DFT results

Within r2SCAN, AlGaSe6Zn3 (R3) (remark: signs depend on the cell's orientation) is found to have an ionic part of the EO coefficient r33 of -0.32 pm/V, an ionic part of the EO coefficient r51 of 0.32 pm/V, an ionic part of the EO coefficient r13 of 0.19 pm/V, an ionic part of the EO coefficient r22 of -0.04 pm/V, an ionic part of the EO coefficient r41 of 0.12 pm/V and an ionic part of the EO coefficient r11 of 0.23 pm/V.
MgS2Zn (Cm) was studied in r2SCAN (remark: signs depend on the cell's orientation), where its ionic part of the EO coefficient r21 equals -0.05 pm/V, its ionic part of the EO coefficient r13 equals 0.00 pm/V, its ionic part of the EO coefficient r62 equals -0.03 pm/V, its ionic part of the EO coefficient r51 equals -0.21 pm/V, its ionic part of the EO coefficient r11 equals -0.16 pm/V and its ionic part of the EO coefficient r33 equals 0.00 pm/V.
Within r2SCAN, orthorhombic AIS (remark: signs depend on the cell's orientation) is found to have an ionic part of the EO coefficient r33 of -2.22 pm/V, an ionic part of the EO coefficient r23 of 1.48 pm/V, an ionic part of the EO coefficient r13 of 1.33 pm/V, an ionic part of the EO coefficient r51 of 1.17 pm/V and an ionic part of the EO coefficient r42 of 1.07 pm/V.
Within r2SCAN, NdP3O9·3H2O (P-6) (remark: signs depend on the cell's orientation) is found to have an ionic part of the EO coefficient r22 of 0.62 pm/V and an ionic part of the EO coefficient r11 of 0.35 pm/V.
Within r2SCAN, Be4O7Te (F-43m) (remark: signs depend on the cell's orientation) is found to have an ionic part of the EO coefficient r41 of -0.64 pm/V.
H7LaMg2 (P41212) was studied in r2SCAN (remark: signs depend on the cell's orientation), where its ionic part of the EO coefficient r41 equals 0.27 pm/V.
Within r2SCAN, chalcopyrite zinc germanium dinitride (remark: signs depend on the cell's orientation) is found to have an ionic part of the EO coefficient r63 of 0.34 pm/V and an ionic part of the EO coefficient r41 of 0.34 pm/V.
Within r2SCAN, Al3Ca3NbO14Si2 (P321) (remark: signs depend on the cell's orientation) is found to have an ionic part of the EO coefficient r11 of 0.42 pm/V and an ionic part of the EO coefficient r41 of -0.23 pm/V.